Computed values

crystal, space group, case, functional, remark, highest optical phonon frequency at Γ [1/cm]
trigonal Na6OTe2, P-3m1, -, PET-OMat-S (machine-learned potential), without LO-TO splitting, 353
cubic Al3BN4, P-43m, under biaxial strain of +0.5% in the (110) plane, r2SCAN meta-GGA, without LO-TO splitting, 781